Calculated properties

Task: estimate the r²SCAN result for Mg3Si2As4 [C2/c].
Answer: CBM effective mass 0.25 m_e

Task: estimate the r²SCAN result for AlH$_{6}$Y [R$\bar{3}$m].
Answer: CBM effective mass 0.34 m_e